| Compound | Symmetry | System | Theory | Remark | Result |
|---|---|---|---|---|---|
| AlRh3Y | #221 | - | DFT-LDA | - | VRH Poisson's ratio 0.373 |
| rock-salt SrS | - | (001) in-plane biaxial strain of +0.75% | r2SCAN meta-GGA | doubtful | CBM effective mass 0.42 m0 |